Relaxed structures from a DFT study of an O vacancy near the interface of orthorhombic Hf0.5Zr0.5O2(100) on amorphous Al2O3

They can include metastable forms and reference structures, such as a clean host or a free molecule. Learned potentials proposed many of the starting structures, and made any amorphous part.

A periodic cell (Al54Hf25O180Zr25), relaxed in HSE06:
284
Lattice="11.3069 0 0 0.0483 11.343 0 0 0 24.4208" pbc="T T T"
O 4.687 10.629 0.034
O 6.282 1.544 0.143
O 7.143 3.923 0.054
O 3.648 8.133 0.116
O 1.34 3.415 0.19
O 7.369 8.741 0.174
O 4.72 4.462 0.312
O 8.62 6.055 0.323
O 9.907 10.246 0.288
O 2.287 11.117 0.447
O 9.106 2.215 0.528
O 11.243 6.5 0.771
Zr 6.489 11.019 0.951
Zr 1.992 1.686 1.121
Zr 4.18 6.364 1.081
Zr 11.047 8.514 1.082
Zr 8.862 4.213 1.244
Hf 9.923 0.638 1.539
Hf 5.587 2.995 1.507
Hf 1.144 5.053 1.504
Hf 3.348 9.692 1.481
Hf 7.564 7.24 1.562
O 3.843 1.827 1.821
O 1.556 8.607 1.972
O 8.222 10.981 2.039
O 10.678 4.056 2.117
O 5.966 6.199 2.276
O 0.478 1.122 2.42
O 9.506 7.95 2.391
O 5.146 10.191 2.493
O 7.355 3.392 2.587
O 2.873 5.619 2.557
O 6.092 1.204 2.751
O 1.685 3.376 2.809
O 3.901 7.974 2.752
O 10.658 10.242 2.764
O 8.388 5.676 2.869
O 2.708 10.9 3.143
O 9.459 1.763 3.233
O 4.939 3.938 3.246
O 7.165 8.559 3.158
O 0.488 6.275 3.263
Zr 8.886 9.658 3.704
Zr 4.397 0.614 3.755
Zr 11.193 2.888 3.794
Zr 2.134 7.422 3.776
Zr 6.623 5.12 3.907
Hf 7.612 1.802 4.101
Hf 3.129 4.081 4.147
Hf 9.946 6.341 4.098
Hf 5.373 8.635 4.119
Hf 0.868 10.87 4.075
O 3.246 2.012 4.644
O 0.985 8.845 4.635
O 10.061 4.316 4.697
O 5.507 6.612 4.74
O 7.788 11.093 4.667
O 0.222 1.261 5.096
O 9.269 8.085 5.088
O 4.743 10.379 5.14
O 6.993 3.509 5.199
O 2.481 5.833 5.155
O 5.864 1.275 5.398
O 1.371 3.538 5.422
O 8.147 5.808 5.417
O 3.604 8.119 5.39
O 10.415 10.36 5.387
O 8.905 2.016 5.835
O 6.659 8.843 5.833
O 2.136 11.07 5.828
O 4.408 4.296 5.854
O 11.157 6.567 5.862
Zr 2 1.768 6.408
Zr 8.794 4.069 6.434
Zr 4.262 6.364 6.427
Zr 11.045 8.619 6.401
Zr 6.558 10.879 6.41
Hf 10.026 0.595 6.715
Hf 1.011 5.136 6.739
Hf 7.806 7.406 6.726
Hf 5.542 2.858 6.758
Hf 3.299 9.684 6.752
O 3.827 1.704 7.308
O 10.63 3.984 7.317
O 6.118 6.259 7.277
O 1.573 8.575 7.297
O 8.368 10.818 7.324
O 0.495 1.104 7.718
O 2.78 5.65 7.733
O 7.307 3.398 7.771
O 9.568 7.949 7.766
O 5.089 10.192 7.813
O 6.186 1.136 8.047
O 8.49 5.662 7.999
O 3.933 7.947 8.015
O 10.697 10.192 8.012
O 1.656 3.375 8.059
O 9.455 1.758 8.475
O 4.947 3.97 8.494
O 0.433 6.283 8.468
O 7.215 8.514 8.465
O 2.731 10.81 8.498
Zr 11.153 2.854 9.049
Zr 6.664 5.153 9.019
Zr 2.162 7.374 9.022
Zr 4.434 0.57 9.054
Zr 8.893 9.704 9.081
Hf 0.869 10.806 9.291
Hf 7.659 1.837 9.418
Hf 3.143 4.003 9.37
Hf 9.928 6.383 9.354
Hf 5.429 8.57 9.415
O 5.422 6.532 9.844
O 3.256 1.964 9.948
O 0.985 8.808 9.918
O 10.114 4.359 9.99
O 7.765 11.159 9.985
O 0.255 1.182 10.29
O 7.066 3.577 10.343
O 2.49 5.729 10.255
O 9.344 8.111 10.41
O 8.106 5.883 10.536
O 4.787 10.33 10.52
O 10.352 10.428 10.616
O 5.792 1.336 10.713
O 1.354 3.473 10.717
O 3.573 8.057 10.68
O 6.819 8.896 11.012
O 8.943 2.018 11.149
O 4.405 4.241 11.219
O 11.167 6.612 11.177
O 2.166 10.92 11.197
Zr 1.922 1.55 11.524
Zr 8.666 4.155 11.635
Zr 11.101 8.754 11.64
Zr 4.144 6.275 11.652
Zr 6.554 10.856 11.709
Hf 0.849 5.054 11.885
Hf 7.91 7.42 11.954
Hf 3.433 9.536 12.133
Hf 10.047 0.605 12.172
Hf 5.365 2.729 12.194
O 5.935 6.844 12.361
O 10.486 4.123 12.635
O 2.392 5.941 12.737
O 8.474 10.694 12.721
O 3.453 2 12.755
O 1.542 8.54 12.786
O 0.429 1.639 12.918
O 7.132 3.371 12.94
O 8.345 5.701 13.06
O 9.7 8.094 13.091
O 11.168 10.359 13.085
O 6.112 0.91 13.212
O 5.246 9.783 13.197
O 3.848 7.707 13.457
O 7.418 8.262 13.823
O 9.463 1.957 13.88
Al 11.004 2.978 13.91
O 1.394 3.898 13.873
Al 5.66 7.83 13.902
O 2.906 10.435 13.921
Al 2.131 7.179 14.043
O 4.438 3.856 14.115
Al 8.664 9.529 14.101
Al 2.926 2.951 14.159
Al 1.227 9.932 14.195
Al 7.936 2.68 14.325
O 0.336 6.385 14.451
Al 7.705 5.701 14.69
Al 10.218 7.391 14.682
O 5.972 6.088 14.821
Al 6.362 0.329 14.853
Al 4.21 9.936 15.066
Al 4.494 5.202 15.206
O 8.159 4.112 15.343
O 1.603 8.44 15.281
O 7.739 10.552 15.277
Al 0.977 4.978 15.396
O 2.756 5.82 15.378
O 10.057 9.079 15.352
O 6.995 1.811 15.477
O 2.409 2.161 15.535
O 10.86 3.844 15.546
O 5.287 8.523 15.521
O 8.939 6.619 15.638
O 0.793 11.02 15.613
O 5.034 11.333 15.84
Al 1.615 1.009 16.466
Al 10.974 10.052 16.55
Al 9.42 3.87 16.575
O 3.256 9.91 16.588
O 4.44 4.948 16.966
Al 6.13 8.162 17.033
Al 2.163 8.659 16.96
Al 8.158 10.353 16.995
Al 7.329 1.987 17.175
O 1.124 5.294 17.239
O 9.069 2.284 17.27
O 7.871 8.63 17.266
O 9.758 10.99 17.349
Al 8.62 6.903 17.439
Al 2.891 5.696 17.453
O 6.708 6.472 17.482
Al 4.29 11.024 17.542
O 0.42 1.622 17.61
O 7.163 0.309 17.772
O 2.696 0.657 17.843
O 6.484 3.274 17.841
O 9.01 5.052 17.822
O 3.061 7.408 17.787
O 0.667 9.228 17.764
Al 5.924 4.88 17.915
O 5.397 9.446 17.99
O 10.292 7.176 18.184
Al 10.149 1.201 18.332
Al 0.218 5.966 18.635
O 4.921 0.307 19.11
Al 1.471 1.163 19.086
O 3.009 5.389 19.298
Al 11.233 8.465 19.265
Al 6.777 0.211 19.517
O 1.168 7.16 19.518
O 11.255 0.271 19.604
Al 8.956 4.984 19.597
O 9.584 9.206 19.648
O 9.988 2.464 19.714
O 1.552 2.911 19.748
O 5.736 4.925 19.677
Al 5.081 9.196 19.678
Al 3.039 7.252 19.754
O 8.638 0.402 19.936
O 10.752 4.928 19.873
O 8.092 6.594 19.909
O 5.082 7.456 19.886
O 3.294 9.151 19.878
Al 2.922 3.94 20.262
O 6.687 1.73 20.421
O 4.268 2.834 20.377
Al 11.29 3.325 20.438
O 7.962 3.852 20.425
Al 6.341 6.375 20.405
O 2.472 0.488 20.464
Al 4.174 1.076 20.512
O 6.395 10.115 20.489
Al 10.053 10.702 20.457
Al 8.481 2.114 20.638
Al 6.085 3.403 20.56
Al 9.033 7.905 20.806
O 0.631 9.333 20.808
Al 2.194 10.13 20.826
O 2.969 7.175 21.796
O 2.372 4.38 21.936
O 4.748 0.361 22.038
O 0.141 2.829 22.124
O 6.404 6.154 22.126
O 7.885 8.464 22.064
Al 11.169 8.162 22.23
Al 6.045 10.436 22.217
O 9.94 10.465 22.209
O 8.681 2.146 22.424
O 6.07 3.499 22.354
O 2.86 10.021 22.442
O 5.317 8.814 22.483
O 0.338 6.435 22.605
Al 2.015 5.979 22.701
Al 3.627 8.485 22.816
Al 1.72 3.039 22.929
Al 6.601 7.723 23.085
O 7.34 10.827 23.34
Al 3.45 0.092 23.369
O 2.72 1.702 23.365
Al 7.197 2.494 23.365
Al 10.156 2.561 23.431
Al 8.678 9.486 23.414
Al 6.028 4.955 23.481
Al 11.132 10.739 23.484
O 0.669 9.198 23.576
O 9.862 7.975 23.656
O 10.042 4.322 23.821
Al 10.199 6.138 23.782
O 11.159 1.058 24.086
O 2.439 5.819 24.401
O 5.95 6.652 24.356

A periodic cell (Al54Hf25O181Zr25), relaxed in r2SCAN:
285
Lattice="11.3069 0 0 0.0483 11.343 0 0 0 24.4208" pbc="T T T"
O 6.266 1.6 0.101
O 3.636 8.16 0.138
O 7.462 8.747 0.118
O 4.699 10.652 0.058
O 1.359 3.448 0.161
O 8.657 6.178 0.156
O 4.725 4.477 0.258
O 9.942 10.135 0.301
O 9.136 2.227 0.543
O 11.187 6.566 0.51
O 2.297 11.133 0.456
Zr 6.504 11.087 0.939
Zr 1.997 1.722 1.127
Zr 8.899 4.294 1.132
Zr 4.179 6.374 1.072
Zr 11.118 8.448 1.206
Hf 1.085 5.126 1.407
Hf 5.603 3.043 1.475
Hf 7.582 7.256 1.503
Hf 3.385 9.735 1.498
Hf 9.93 0.638 1.553
O 3.862 1.855 1.814
O 1.597 8.655 2.022
O 8.235 10.982 2.02
O 10.677 4.113 2.091
O 5.981 6.194 2.226
O 0.488 1.131 2.442
O 9.487 7.959 2.386
O 7.374 3.426 2.547
O 2.82 5.654 2.515
O 5.172 10.223 2.508
O 6.118 1.235 2.717
O 1.674 3.415 2.768
O 8.411 5.704 2.79
O 3.926 7.99 2.754
O 10.665 10.252 2.793
O 0.426 6.424 3.112
O 7.156 8.554 3.129
O 9.463 1.761 3.231
O 4.927 3.971 3.218
O 2.719 10.921 3.153
Zr 4.414 0.65 3.75
Zr 8.872 9.677 3.71
Zr 11.198 2.912 3.775
Zr 2.156 7.447 3.782
Zr 6.644 5.145 3.868
Hf 7.615 1.842 4.078
Hf 3.116 4.098 4.109
Hf 9.932 6.369 4.069
Hf 5.386 8.66 4.116
Hf 0.876 10.9 4.086
O 3.219 2.033 4.619
O 0.986 8.87 4.637
O 7.762 11.119 4.642
O 10.051 4.343 4.666
O 5.497 6.621 4.708
O 0.206 1.284 5.107
O 2.46 5.838 5.12
O 9.264 8.096 5.081
O 4.736 10.398 5.147
O 6.983 3.534 5.181
O 5.849 1.31 5.377
O 1.354 3.562 5.402
O 8.142 5.834 5.386
O 3.601 8.134 5.388
O 10.399 10.38 5.394
O 8.888 2.024 5.833
O 4.382 4.292 5.843
O 11.171 6.57 5.815
O 6.668 8.852 5.824
O 2.126 11.08 5.84
Zr 1.991 1.793 6.409
Zr 8.786 4.087 6.425
Zr 4.265 6.369 6.417
Zr 11.045 8.636 6.399
Zr 6.55 10.91 6.409
Hf 10.022 0.611 6.719
Hf 1.001 5.147 6.728
Hf 7.806 7.417 6.722
Hf 5.533 2.879 6.75
Hf 3.301 9.697 6.754
O 3.829 1.704 7.294
O 10.625 3.981 7.303
O 6.123 6.248 7.257
O 1.577 8.573 7.288
O 8.365 10.816 7.312
O 0.491 1.108 7.73
O 2.77 5.656 7.715
O 7.3 3.406 7.773
O 9.565 7.947 7.762
O 5.092 10.194 7.818
O 6.188 1.148 8.04
O 8.492 5.667 7.999
O 3.941 7.951 8.01
O 10.695 10.198 8.016
O 1.653 3.382 8.055
O 9.437 1.757 8.485
O 4.931 3.97 8.494
O 0.412 6.279 8.458
O 7.203 8.499 8.466
O 2.722 10.801 8.506
Zr 6.66 5.156 9.029
Zr 2.158 7.378 9.02
Zr 4.43 0.576 9.061
Zr 11.146 2.858 9.061
Zr 8.884 9.709 9.088
Hf 0.86 10.81 9.299
Hf 7.644 1.846 9.429
Hf 3.133 3.999 9.375
Hf 9.922 6.384 9.364
Hf 5.422 8.575 9.419
O 5.401 6.531 9.834
O 3.219 1.958 9.938
O 0.955 8.801 9.91
O 10.094 4.356 10.002
O 7.736 11.163 9.975
O 2.472 5.721 10.248
O 0.224 1.179 10.307
O 7.035 3.575 10.372
O 9.329 8.104 10.418
O 4.768 10.325 10.525
O 8.091 5.88 10.56
O 10.326 10.432 10.626
O 5.766 1.343 10.722
O 1.334 3.469 10.732
O 3.552 8.055 10.675
O 6.812 8.886 11.021
O 8.915 2.009 11.171
O 4.387 4.222 11.222
O 11.149 6.595 11.188
O 2.136 10.901 11.195
Zr 1.905 1.54 11.544
Zr 8.646 4.158 11.675
Zr 4.128 6.264 11.652
Zr 11.084 8.749 11.653
Zr 6.54 10.858 11.721
Hf 0.819 5.038 11.906
Hf 7.907 7.413 11.977
Hf 3.417 9.531 12.128
Hf 10.03 0.605 12.186
Hf 5.366 2.735 12.223
O 5.931 6.828 12.353
O 10.47 4.102 12.67
O 2.373 5.916 12.743
O 8.466 10.683 12.724
O 3.449 1.975 12.765
O 1.532 8.525 12.784
O 0.412 1.627 12.948
O 7.125 3.382 12.994
O 8.343 5.703 13.125
O 9.69 8.079 13.119
O 11.148 10.353 13.1
O 6.111 0.916 13.226
O 5.222 9.787 13.202
O 3.836 7.693 13.451
O 7.4 8.263 13.835
O 9.442 1.948 13.918
O 1.377 3.874 13.909
Al 5.65 7.795 13.908
O 2.883 10.44 13.909
Al 10.982 2.959 13.963
Al 2.118 7.159 14.048
O 4.431 3.827 14.111
Al 8.666 9.516 14.106
Al 2.914 2.921 14.177
Al 1.211 9.921 14.198
Al 7.941 2.713 14.391
O 0.314 6.362 14.458
Al 10.185 7.357 14.733
Al 7.71 5.709 14.777
O 5.959 6.075 14.806
Al 6.375 0.342 14.867
Al 4.218 9.943 15.03
Al 4.491 5.182 15.196
O 1.582 8.424 15.278
O 7.741 10.545 15.28
Al 0.952 4.957 15.409
O 2.763 5.818 15.367
O 10.041 9.061 15.37
O 6.988 1.82 15.513
O 8.138 4.116 15.457
O 5.278 8.516 15.509
O 2.393 2.127 15.553
O 10.823 3.834 15.603
O 0.764 11.001 15.618
O 8.927 6.615 15.738
O 5.03 11.34 15.823
Al 1.596 0.972 16.481
O 3.246 9.911 16.544
Al 10.971 10.011 16.562
Al 9.41 3.895 16.722
O 4.437 4.881 16.946
Al 2.184 8.644 16.938
Al 6.114 8.134 17.022
Al 8.134 10.312 16.994
Al 7.325 1.973 17.214
O 1.142 5.268 17.222
O 7.846 8.613 17.338
O 9.063 2.26 17.353
Al 2.907 5.669 17.43
O 6.651 6.431 17.431
O 9.743 10.891 17.416
Al 4.287 11.013 17.515
Al 8.567 6.862 17.648
O 0.395 1.536 17.651
O 7.157 0.283 17.759
O 2.69 0.615 17.847
O 3.072 7.387 17.762
O 0.698 9.213 17.774
O 6.419 3.194 17.941
Al 5.923 4.837 17.907
O 5.37 9.443 17.944
O 9.019 5.057 17.999
O 10.329 7.179 18.225
Al 10.133 1.103 18.376
Al 0.223 5.905 18.613
O 4.92 0.286 19.092
Al 1.477 1.088 19.1
Al 11.307 8.409 19.244
O 3.032 5.363 19.271
Al 6.776 0.172 19.494
O 1.189 7.104 19.518
O 0.008 0.045 19.612
Al 5.045 9.219 19.628
O 1.604 2.838 19.734
O 5.737 4.936 19.663
O 7.976 6.767 19.716
Al 3.065 7.24 19.719
O 10.079 2.272 19.808
O 10.866 4.812 19.817
O 5.012 7.474 19.834
O 3.261 9.173 19.825
O 8.654 0.271 19.911
Al 9.027 5.131 19.962
O 9.772 8.896 20.09
Al 2.966 3.897 20.209
O 4.322 2.807 20.316
Al 6.296 6.424 20.328
O 6.724 1.663 20.441
Al 0.039 3.25 20.429
O 7.997 3.773 20.35
O 6.372 10.088 20.445
O 2.495 0.483 20.491
Al 4.203 1.064 20.505
Al 6.147 3.378 20.459
Al 10.054 10.618 20.527
Al 8.515 2.057 20.639
Al 2.218 10.135 20.831
O 0.755 9.169 20.938
Al 8.905 7.668 21.117
O 9.33 5.995 21.584
O 3.039 7.195 21.786
O 2.453 4.34 21.9
O 4.774 0.342 22.033
O 7.744 8.611 22.026
O 0.19 2.784 22.131
O 6.377 6.228 22.063
Al 6.101 10.426 22.174
O 6.082 3.534 22.275
O 10.027 10.63 22.272
O 8.694 2.127 22.426
O 0.492 6.465 22.433
Al 0.287 8.212 22.376
O 5.297 8.865 22.514
O 2.846 10.029 22.465
Al 2.127 5.936 22.631
Al 3.639 8.502 22.84
Al 1.766 3.035 22.913
O 9.898 8.043 22.884
Al 6.577 7.765 23.078
Al 7.179 2.526 23.297
Al 10.082 6.076 23.293
Al 8.714 9.57 23.332
O 7.366 10.889 23.323
Al 3.483 0.103 23.368
O 2.763 1.71 23.369
Al 10.178 2.525 23.425
Al 6.03 4.99 23.402
Al 11.202 10.734 23.581
O 10.086 4.295 23.78
O 0.757 9.182 23.764
O 11.194 1.053 24.161
O 5.936 6.681 24.322
O 7.161 3.969 24.406
O 2.448 5.84 24.351
